| formula | case | theory | remark | result |
|---|---|---|---|---|
| CO2 adsorbed on Ge(100)-(2×1), with one Cl on each dimer atom | coverage 0.78 per nm², intact | r2SCAN+rVV10 | - | surface deformation energy 0.08 eV; adsorbate deformation energy 0.00 eV; interaction energy of adsorbate and substrate frozen in their adsorbed geometries -0.41 eV; nonlocal dispersion contribution to the adsorption energy -0.21 eV; change in vibrational zero-point energy (ZPE) due to adsorption 0.03 eV; largest harmonic wavenumber of the adsorbed species 2405 1/cm |
| BuSH adsorbed on bare Ru(0001) | molecular adsorbate, areal density 0.99 nm⁻² | r2SCAN+rVV10 | at best metastable, as a reacted form is lower in r2SCAN+rVV10 | surface deformation energy 0.10 eV; adsorbate deformation energy 0.06 eV; interaction energy of adsorbate and substrate frozen in their adsorbed geometries -2.25 eV; nonlocal dispersion contribution to the adsorption energy -0.58 eV |